Simulation summary

With PET-MAD-S 1.6 (machine-learned potential), we obtain for cubic B4P3Sb [P-43m, no. 215] an energy relative to the composition-weighted average of BP and BSb in their F-43m forms of 126.9 meV/atom.